## monoclinic TaNbAs4 (space group Cm), uniaxial strain ε = +3% along [001]
GAM results
lowest Γ-point phonon frequency excluding acoustic modes (imaginary reported as negative): 109.0 1/cm

## Cu4ZrS4 (space group I-42m)
GGA-PBEsol results
lowest Γ-point phonon frequency excluding acoustic modes (imaginary reported as negative): 65.19 1/cm
average high-frequency dielectric constant: 9.234
static refractive index n(0) averaged over directions: 3.039
refractive index difference ne − no: -0.039

## GaB3As3Bi (space group P3m1)
r²SCAN results
lowest Γ-point phonon frequency excluding acoustic modes (imaginary reported as negative): 59.04 1/cm

## ZrTaMo2Ge2 (space group P4mm)
HSE06 results
lowest Γ-point phonon frequency excluding acoustic modes (imaginary reported as negative): 91.42 1/cm